Within transition-state theory with Eckart tunneling on r2SCAN-D4//ωB97X-D3(BJ), the formation of OsO₂(SiH₃O)₂ from OsO₄ and Si₂H₆ via gas-phase addition (remark: not checked against measurements; may be far slower at low pressure) is found to have a log10 k at 100 °C (high-pressure limit, k in cm³ molecule⁻¹ s⁻¹) of -22.8, a log10 k at 200 °C (high-pressure limit, k in cm³ molecule⁻¹ s⁻¹) of -20.9, a log10 k at 300 °C (high-pressure limit, k in cm³ molecule⁻¹ s⁻¹) of -19.6 and a log10 k at 400 °C (high-pressure limit, k in cm³ molecule⁻¹ s⁻¹) of -18.7.